DFT results

Q: What does HSE06-D3(BJ)//r²SCAN+rVV10 give for the etch step (*Si)2SiBr2 + HBr(g) → (*Si)SiBr3 + *SiH (HBr breaking the Si-Si back bond; once the site has reacted with 1 HBr) on Si(111) with a single hydrogen atom chemisorbed on each first-layer silicon atom (supercell cross-section 1.15 nm²) (remark: its k-points omit Γ, so the gap may be too wide)?
A: The calculated band gap of the thin slab before the reaction step, including surface states is 1.90 eV, the E_HOMO − E_vac of the slab before reaction is -5.64 eV and the slab conduction band minimum (CBM) including surface states, relative to vacuum, before reaction is -3.73 eV.

Q: What does HSE06-D3(BJ)//r²SCAN+rVV10 give for the reaction Al-O-H* + LaCp3 → Al-O-La(C5H5)2* + CpH (next cycle's ligand exchange; following O-H* + AlMe3 → O-AlMe2* + CH4 and then O-AlMe2* + H2O → O-AlMe(OH)* + CH4 and then O-AlMe(OH)* + H2O → O-Al(OH)2* + CH4; the grafted Al is bonded to one O and one OH of the surface) on low-cristobalite SiO2(101) carrying 4.9 single (Q³) SiOH groups per 100 Å² (slab area 1.63 nm² per cell) (remark: the reference surface relaxed to a lower form; the starting fragment isn't quite the equation's)?
A: The calculated thin-slab band gap including surface states before the reaction is 7.18 eV, the E_HOMO − E_vac of the slab before the reaction step is -8.50 eV, the lowest unoccupied orbital energy of the unreacted slab on the vacuum scale is -1.32 eV, the calculated thin-slab band gap including surface states at the transition state is 4.12 eV, the calculated thin-slab band gap with surface states for the product surface after any gaseous product has desorbed is 4.52 eV and the position of the slab's highest filled level on the vacuum scale following the reaction and release of any volatile product is -6.19 eV.

Q: What does r²SCAN+rVV10 give for the etch step (*Ge)GeH3 → *GeH + GeH2(g) (GeH2 leaving; once the site has reacted with 2 H2) on Ge(111) with a single hydrogen atom chemisorbed on each first-layer germanium atom (supercell cross-section 1.25 nm²) (remark: its k-points omit Γ, so the gap may be too wide)?
A: The calculated band gap of the thin slab before the reaction step, including surface states is 1.54 eV.